First-principles data

InGaZnO4 [P2/m], Sb migration by the interstitial mechanism, ordered crystalline, charge +5 | HSE06 (remark: In r2SCAN a form with the displaced host atom further from the guest, or the host further rearranged, lies up to 0.8 eV below the lowest compact form; The lowest form's or the saddle's largest moves, in the smaller cell and then in HSE06, add up to over 0.8 Å, so HSE06's value is less sure) | migration barrier (along [0 1 0]) 2.08 eV
La2Cu0.75Pd0.25O4 [I4/mmm, no. 139], random-alloy phase | r2SCAN | formation energy -2.86 eV/atom